When Ta$_3$NbV$_4$O$_{20}$ [Pm] is calculated with r2SCAN shifted to the HSE06 gap, the direct absorption onset at α = 1 μm⁻¹ is 3.90 eV, the computed onset–gap separation (E$_{onset}$ − E$_{gap}$) is 0.43 eV, the direct absorption onset at α = 10 μm⁻¹ is 4.20 eV, the direct contribution to the absorption coefficient at 589 nm is 0.00 per μm and the ideal solar conversion efficiency of a 0.5 micron thick PV cell without phonon-assisted absorption is 0.4 %.
When Rb3Zn2CoF9 [P-3m1] is calculated with r2SCAN+U shifted to the HSE06 gap, the direct absorption onset at α = 1 μm⁻¹ is 6.74 eV, the computed onset–gap separation (E$_{onset}$ − E$_{gap}$) is 1.58 eV, the direct absorption onset at α = 10 μm⁻¹ is 7.65 eV, the direct contribution to the absorption coefficient at 589 nm is 0.00 per μm and the ideal solar conversion efficiency of a 0.5 micron thick PV cell without phonon-assisted absorption is 0.0 %.
We ran r2SCAN+U shifted to the HSE06 gap on CrUO4 [Pbcn] and found that its direct absorption onset at α = 1 μm⁻¹ is 3.33 eV, its computed onset–gap separation (E$_{onset}$ − E$_{gap}$) is 0.02 eV, its direct absorption onset at α = 10 μm⁻¹ is 3.46 eV, its direct contribution to the absorption coefficient at 589 nm is 0.00 per μm and its ideal solar conversion efficiency of a 0.5 micron thick PV cell without phonon-assisted absorption is 2.1 %.
When Rb2AgLuF6 [I4/m] is calculated with r2SCAN shifted to the HSE06 gap, the direct absorption onset at α = 1 μm⁻¹ is 6.02 eV, the computed onset–gap separation (E$_{onset}$ − E$_{gap}$) is 1.09 eV, the direct absorption onset at α = 10 μm⁻¹ is 7.96 eV, the direct contribution to the absorption coefficient at 589 nm is 0.00 per μm and the ideal solar conversion efficiency of a 0.5 micron thick PV cell without phonon-assisted absorption is 0.0 %.
When KAlTi$_2$O$_6$ [C2/c] is calculated with r2SCAN shifted to the HSE06 gap, the direct absorption onset at α = 1 μm⁻¹ is 5.06 eV, the computed onset–gap separation (E$_{onset}$ − E$_{gap}$) is 0.03 eV, the direct absorption onset at α = 10 μm⁻¹ is 5.36 eV, the direct contribution to the absorption coefficient at 589 nm is 0.00 per μm and the ideal solar conversion efficiency of a 0.5 micron thick PV cell without phonon-assisted absorption is 0.0 %.
When Rb$_3$NaMn$_2$Cl$_8$ [P$\bar{3}$m1] is calculated with r2SCAN+U+rVV10 shifted to the HSE06 gap, the direct absorption onset at α = 1 μm⁻¹ is 5.53 eV, the computed onset–gap separation (E$_{onset}$ − E$_{gap}$) is 0.21 eV, the direct absorption onset at α = 10 μm⁻¹ is 6.63 eV, the direct contribution to the absorption coefficient at 589 nm is 0.00 per μm and the ideal solar conversion efficiency of a 0.5 micron thick PV cell without phonon-assisted absorption is 0.0 %.
We ran r2SCAN+rVV10 shifted to the HSE06 gap on Cs$_3$Pb$_2$Cl$_4$F$_3$ [Imm2] and found that its direct absorption onset at α = 1 μm⁻¹ is 4.16 eV, its computed onset–gap separation (E$_{onset}$ − E$_{gap}$) is 0.03 eV, its direct absorption onset at α = 10 μm⁻¹ is 4.51 eV, its direct contribution to the absorption coefficient at 589 nm is 0.00 per μm and its ideal solar conversion efficiency of a 0.5 micron thick PV cell without phonon-assisted absorption is 0.0 %.
When RaMn2F6 [P-31m] is calculated with r2SCAN+U shifted to the HSE06 gap, the direct absorption onset at α = 1 μm⁻¹ is 5.93 eV, the computed onset–gap separation (E$_{onset}$ − E$_{gap}$) is 1.60 eV, the direct absorption onset at α = 10 μm⁻¹ is 8.68 eV, the direct contribution to the absorption coefficient at 589 nm is 0.00 per μm and the ideal solar conversion efficiency of a 0.5 micron thick PV cell without phonon-assisted absorption is 0.0 %.